First-principles data

Q: What does WC give for monoclinic Pt<sub>3</sub>IrSi<sub>4</sub> in Cm, #8?
A: The density of states within about 0.4 eV of the Fermi energy is 0.230 states/eV per atom.

Q: What does PBEsol give for P substituting for Ge in GeSn7 in P-43m (1 in 4)?
A: The density of states within about 0.4 eV of the Fermi energy is 0.141 states/eV per atom.

Q: What does r²SCAN give for trigonal LiFeSSe in P3m1, #156?
A: The density of states within about 0.4 eV of the Fermi energy is 0.595 states/eV per atom.

Q: What does PBE give for W incorporated on the Ti sublattice (W<sub>Ti</sub>) in rhombohedral CrTiCN in R3m, #160 (biaxial ε<sub>∥</sub> = +2% on (0001), 25% W) (remark: not the ground state; doubtful)?
A: The density of states within about 0.4 eV of the Fermi energy is 0.466 states/eV per atom and the spin polarization near E<sub>F</sub> is 24.94 %.

Q: What does SCAN give for tetragonal Pt<sub>3</sub>Ag<sub>2</sub>Au in P4/mmm, #123 (remark: doubtful)?
A: The density of states within about 0.4 eV of the Fermi energy is 0.694 states/eV per atom.

Task: estimate the r²SCAN result for Zn substituting for Co in CoTe2 in Pnnm (1 in 8).
Answer: density of states within about 0.4 eV of the Fermi energy 0.692 states/eV per atom

Q: What does PBE give for Cr incorporated on the Nb sublattice (Cr<sub>Nb</sub>) in cubic TiNbCo<sub>4</sub> in F-43m, #216 (1 out of 4)?
A: The density of states within about 0.4 eV of the Fermi energy is 1.511 states/eV per atom, the spin polarization near E<sub>F</sub> is -8.82 % and the largest local magnetic moment (spin contribution) is 2.514 μB.

Q: What does LDA give for trigonal CoNi<sub>2</sub>Si<sub>6</sub> in P-3m1, #164 (remark: doubtful)?
A: The density of states within about 0.4 eV of the Fermi energy is 0.231 states/eV per atom.

Task: estimate the PBE result for orthorhombic Zr<sub>2</sub>CSi in Pmc2<sub>1</sub>, #26.
Answer: density of states within about 0.4 eV of the Fermi energy 0.309 states/eV per atom

Task: estimate the PBE result for a neutral H interstitial in Pt2Si3 in P63/mmc (30-atom cell).
Answer: density of states within about 0.4 eV of the Fermi energy 0.260 states/eV per atom

Q: What does PBEsol give for orthorhombic Ti<sub>2</sub>HfCN<sub>2</sub> in Immm, #71 (at a (100) biaxial strain of -0.8%, indices referred to the ordered structure's axes)?
A: The density of states within about 0.4 eV of the Fermi energy is 0.318 states/eV per atom.

Task: estimate the LDA result for IrPd3 in Pm-3m.
Answer: density of states within about 0.4 eV of the Fermi energy 1.368 states/eV per atom and enthalpy of mixing ΔH<sub>mix</sub> with respect to pure Fm-3m palladium and Fm-3m iridium 129.8 meV per atom

Q: What does PBEsol give for trigonal VSiC<sub>2</sub> in P3m1, #156?
A: The density of states within about 0.4 eV of the Fermi energy is 0.446 states/eV per atom.

Q: What does r²SCAN give for Nb substituting for Ti (next to 2 Ge and 8 Si) in Ti2GeSi3 in P2 (25% Nb)?
A: The density of states within about 0.4 eV of the Fermi energy is 0.276 states/eV per atom.

Task: estimate the PBE result for HfNb3Al2C2 in P3m1.
Answer: density of states within about 0.4 eV of the Fermi energy 0.352 states/eV per atom

Task: estimate the PBE result for a neutral Au vacancy (V<sub>Au</sub>) in hexagonal ScAu<sub>3</sub> in P6<sub>3</sub>/mmc, #194 (24-atom supercell).
Answer: density of states within about 0.4 eV of the Fermi energy 0.537 states/eV per atom

Q: What does PBE give for monoclinic Ti<sub>2</sub>IrPtSi<sub>4</sub> in Pm, #6?
A: The density of states within about 0.4 eV of the Fermi energy is 0.480 states/eV per atom.

Task: estimate the r²SCAN result for a neutral Ti vacancy (V<sub>Ti</sub>) in orthorhombic TiNbSi<sub>4</sub> in F222, #22 (36-atom supercell).
Answer: density of states within about 0.4 eV of the Fermi energy 0.295 states/eV per atom

Q: What does PBE give for Hg substituting for Al (site 1 of 6) in Pt3NiAl6 in P3m1 (4.17% Hg)?
A: The density of states within about 0.4 eV of the Fermi energy is 0.224 states/eV per atom.

Q: What does PBEsol give for a neutral Hf vacancy (V<sub>Hf</sub>) in cubic HfCo<sub>2</sub> in Fd-3m, #227 (24-atom supercell)?
A: The density of states within about 0.4 eV of the Fermi energy is 1.281 states/eV per atom.

Q: What does PBE+D3(BJ) give for trigonal HfVS<sub>4</sub> in P-3m1, #164?
A: The density of states within about 0.4 eV of the Fermi energy is 0.396 states/eV per atom, the spin polarization near E<sub>F</sub> is 72.02 % and the largest local magnetic moment (spin contribution) is 1.078 μB.

Task: estimate the PBEsol result for a neutral Mg interstitial in Mg14AgSb in P-6m2 (32-atom cell).
Answer: density of states within about 0.4 eV of the Fermi energy 0.383 states/eV per atom

Task: estimate the PBE result for Hf incorporated on the Ta sublattice (Hf<sub>Ta</sub>) (8-fold site) in tetragonal Ta<sub>3</sub>Ru<sub>5</sub>B<sub>2</sub> in P4/mbm, #127 (1 out of 12).
Answer: density of states within about 0.4 eV of the Fermi energy 0.228 states/eV per atom

Q: What does LDA give for Zn incorporated on the Li sublattice (Zn<sub>Li</sub>) in rhombohedral LiAlPI in R3m, #160 (1 out of 7)?
A: The density of states within about 0.4 eV of the Fermi energy is 0.202 states/eV per atom.

Task: estimate the PBEsol result for B27 titanium monosilicide (remark: doubtful: the average over energy may be far from the value at the Fermi level itself, and can even change the other way).
Answer: density of states within about 0.4 eV of the Fermi energy 0.424 states/eV per atom

Q: What does PBEsol give for Se incorporated on the N sublattice (Se<sub>N</sub>) in cubic Ga<sub>4</sub>P<sub>3</sub>N in P-43m, #215 (1 out of 4)?
A: The density of states within about 0.4 eV of the Fermi energy is 0.084 states/eV per atom.

Q: What does WC give for a sheet of GeIn2Te4?
A: The density of states within about 0.4 eV of the Fermi energy is 0.297 states/eV per atom.

Q: What does PBEsol give for a neutral Si-on-Ge antisite (Si<sub>Ge</sub>) (3-fold site) in trigonal ordered Sn<sub>0.25</sub>Si<sub>1.25</sub>Ge<sub>0.5</sub>C in P3m1, #156 (48-atom supercell)?
A: The density of states within about 0.4 eV of the Fermi energy is 0.156 states/eV per atom.

Q: What does PBE+D4 give for Al incorporated on the Si sublattice (Al<sub>Si</sub>) (5-fold site) in orthorhombic SrHg<sub>2</sub>Si<sub>2</sub> in Imm2, #44 (-1.2% biaxial strain in the (001) plane (indexed on the ordered cell), 7.14% Al doping)?
A: The density of states within about 0.4 eV of the Fermi energy is 0.291 states/eV per atom.

Q: What does rev-vdW-DF2 give for a neutral Rh vacancy (11-fold site) in Rh3Si2 in P-3m1 (under -1% of biaxial strain in the (0001) plane, 30-atom cell)?
A: The density of states within about 0.4 eV of the Fermi energy is 0.280 states/eV per atom.

Task: estimate the r²SCAN result for cubic CoNi<sub>3</sub>Si<sub>8</sub> in Pm-3m, #221 (remark: doubtful).
Answer: density of states within about 0.4 eV of the Fermi energy 0.138 states/eV per atom

Q: What does PBE give for Ga incorporated on the Al sublattice (Ga<sub>Al</sub>) (next to 6 Al, 6 Ni and 1 Pt) in rhombohedral PtNi<sub>3</sub>Al<sub>4</sub> in R3, #146 (25% Ga doping) (remark: doubtful)?
A: The density of states within about 0.4 eV of the Fermi energy is 0.284 states/eV per atom.